Calculated properties

Formula & Space group & Theory & Electron effective mass [m₀] \\
\hline
Cr₂Ti₄O₁₁ & P-1 & r2SCAN+U & 2.10 \\
C₁₃H₁₆N₂O₂ & Cc & r2SCAN+rVV10 & 3.70 \\
Li₆Be₃(BO₃)₄ & P-1 & DFT (r2SCAN) & 0.76 \\
PdC₈O₂N₂H₁₀I₂ & P-1 & r2SCAN+rVV10 & 2.10 \\
NaLuPo2 & R-3m & r2SCAN+rVV10 & 0.45 \\
CsRhS2 & R-3m & DFT (r2SCAN) & 0.48 \\
ordered Sr₀.₅Ca₀.₅CuO₂ & I4/mmm & DFT (r2SCAN) & 0.76 \\
Ba₂H₂BrCl & P4mm & DFT (r2SCAN) & 0.55 \\
Hg₃(SO₄)₂(OH)₂·H₂O & C2/c & r2SCAN+rVV10 & 0.52 \\
AgBiSnSe3 & P21/m & r2SCAN+rVV10 & 0.27 \\
AgPdAs2O7 & C2 & DFT (r2SCAN) & 2.40 \\
TlPbNdBr₆ & P-31c & r2SCAN+rVV10 & 2.70 \\
Cs₂KAu₃As₂ & R-3m & r2SCAN+rVV10 & 0.67 \\
RhGeSbO₆ & P-31c & DFT (r2SCAN) & 1.20 \\
BaNbAsO₆ & P312 & DFT (r2SCAN) & 0.81 \\
SrLaCuSe3 & Pnma & r2SCAN+rVV10 & 0.56 \\
SrSnTa₂O₇ & I-4m2 & DFT (r2SCAN) & 0.46 \\
Cu₃MgV₄O₁₄ & P1 & DFT (r2SCAN) & 4.00 \\
Li₃Co₄O₈ & R-3m & r2SCAN+U & 11.00 \\
CdBeSe₂ & Pmc2₁ & DFT (r2SCAN) & 0.19 \\
BiC₃N₃H₆S₆ & P-1 & r2SCAN+rVV10 & 1.50 \\
Na₃Y₃PdO₈ & R-3m & DFT (r2SCAN) & 1.10 \\
YInTeO₆ & P-31c & DFT (r2SCAN) & 0.43 \\
Pu₂Br₂Cl₃ & C2/m & r2SCAN+rVV10 & 22.00 \\
Hg₂Mo₅O₁₆ & P2/c & DFT (r2SCAN) & 3.60 \\
TlCeSe₂ & R-3m & r2SCAN+rVV10 & 10.00 \\
LiCr₂TiO₆ & P1 & r2SCAN+U & 8.40 \\
KCoO₂ & I-42d & r2SCAN+U & 2.20 \\
LaHfTa₃O₁₁ & C2 & DFT (r2SCAN) & 6.20 \\
YCdInCl6 & P-31c & r2SCAN+rVV10 & 0.77 \\
NaZnHP₂O₇ & P-1 & DFT (r2SCAN) & 0.49 \\
C₃₂H₃₄B₂N₄O₄ & P-1 & r2SCAN+rVV10 & 2.40 \\